With PET-OMat-S (machine-learned potential), we obtain for ordered Ge0.2Si0.8C (space group #160) (+3% isotropic strain within the (0001) plane) an energy relative to the unstrained cell of 30.52 meV/atom and a mean in-plane stress, positive in tension of 14.08 GPa.

Calculations on Co3NiSi8 (space group #65) (-1.5% isotropic strain within the (001) plane) with GFN1-xTB (tight binding) yield an energy relative to the unstrained cell of 3.703 meV/atom and a mean in-plane stress, positive in tension of -3.266 GPa.

Calculations on wurtzite GaN (space group P63mc) (-1.2% biaxial strain in the (11-20) plane) with PBEsol yield an energy relative to the unstrained cell of 4.616 meV/atom.

With rigid-ion Morse (force field), we obtain for BaSrTi2O6 (space group #107) (uniaxially strained by +2% along [100], zero transverse strain) (remark: doubtful) an energy relative to the unstrained cell of 4.636 meV/atom and a uniaxial stress, positive in tension of 5.826 GPa.

Calculations on SnGeSi4N8 (space group #6) (uniaxially strained by +3% along [001], zero transverse strain) with SevenNet-0 (machine-learned potential) yield an energy relative to the unstrained cell of 9.369 meV/atom and a uniaxial stress, positive in tension of 8.465 GPa.

Calculations on HfF2I2 (space group #65) (uniaxially strained by +1.6% along [100], zero transverse strain) with SevenNet-l3i5+D3(BJ) (machine-learned potential) yield an energy relative to the unstrained cell of 3.732 meV/atom and a uniaxial stress, positive in tension of 2.366 GPa.

With PET-MAD-S 1.6+D3(BJ) (machine-learned potential), we obtain for SrPbTi2O6 (space group I4mm) (+1.5% uniaxial strain along [100]) an energy relative to the unstrained cell of 2.118 meV/atom and a uniaxial stress, positive in tension of 3.710 GPa.

With rVV10, we obtain for TlInAsBr (space group #69) (+2% biaxial strain in (100), no Poisson relaxation) (remark: doubtful: it includes the strain energy of another functional's geometry) an energy relative to the unstrained cell of -12.77 meV/atom.

Calculations on ordered Ta0.25Nb0.75N (space group #25) (+4.5% isotropic strain within the (001) plane) with SCAN yield an energy relative to the unstrained cell of 93.74 meV/atom and a mean in-plane stress, positive in tension of 28.92 GPa.

With PET-OMat-S (machine-learned potential), we obtain for Co2Cu (space group #164) (+3% isotropic strain within the (0001) plane) an energy relative to the unstrained cell of 21.69 meV/atom and a mean in-plane stress, positive in tension of 9.734 GPa.

Calculations on Hg2BrI (space group I4mm) (+1% biaxial strain in the (110) plane) with SevenNet-0 (machine-learned potential) yield an energy relative to the unstrained cell of 0.690 meV/atom and a mean in-plane stress, positive in tension of 0.279 GPa.

Calculations on ScZnAlO4 (space group #160) (-2% isotropic strain within the (0001) plane) with rigid-ion Morse (force field) yield an energy relative to the unstrained cell of 8.489 meV/atom and a mean in-plane stress, positive in tension of -6.627 GPa.